First-principles data

When YAu$_2$ZnAl$_2$ (#164) is calculated with r²SCAN, the DOS at the Fermi level (SOC included) is 0.42 per eV per atom.

We ran r2SCAN+rVV10 on BaAu2Bi2 (P21/m) and found that its DOS at the Fermi level (SOC included) is 0.31 per eV per atom.

When Cu4Au2Al (I4/mmm) is calculated with r²SCAN, the DOS at the Fermi level (SOC included) is 0.29 per eV per atom.

When CaPd$_4$AlSn$_2$ (#166) is calculated with r²SCAN, the DOS at the Fermi level (SOC included) is 0.38 per eV per atom.

When La$_2$IrTe (#160) is calculated with r2SCAN+rVV10, the DOS at the Fermi level (SOC included) is 0.81 per eV per atom.

We ran r2SCAN+rVV10 on In$_3$Sn$_2$Bi$_2$ (#71) and found that its DOS at the Fermi level (SOC included) is 0.54 per eV per atom.

We ran r²SCAN on WFePd$_{14}$ (#123) and found that its DOS at the Fermi level (SOC included) is 0.90 per eV per atom.

We ran r²SCAN on Ta$_4$Nb$_3$ (#166) and found that its DOS at the Fermi level (SOC included) is 1.26 per eV per atom and its binding energy per atom relative to free atoms (SOC included) is 7.01 eV/atom.

When CaHf$_2$F$_{11}$ (#72) is calculated with r²SCAN, the DOS at the Fermi level (SOC included) is 0.73 per eV per atom and the binding energy per atom relative to free atoms (SOC included) is 5.44 eV/atom.

We ran r²SCAN on ThSnN (#129) and found that its DOS at the Fermi level (SOC included) is 0.26 per eV per atom.

We ran r2SCAN+rVV10 on PaInBi$_2$ (#123) and found that its DOS at the Fermi level (SOC included) is 0.58 per eV per atom.

We ran r2SCAN+rVV10 on PaPo2 (Immm) and found that its DOS at the Fermi level (SOC included) is 0.72 per eV per atom.

We ran r2SCAN+rVV10 on Na3MnNp2Te6 (C2/m) and found that its DOS at the Fermi level (SOC included) is 0.24 per eV per atom.

We ran r²SCAN on W$_3$Mo$_5$ (#38) and found that its DOS at the Fermi level (SOC included) is 0.45 per eV per atom.

We ran r²SCAN on Sr$_2$Pt$_{12}$Ge$_7$ (#174) and found that its DOS at the Fermi level (SOC included) is 0.37 per eV per atom.

When Ca$_2$Ir$_2$In$_3$Al (#8) is calculated with r²SCAN, the DOS at the Fermi level (SOC included) is 0.49 per eV per atom.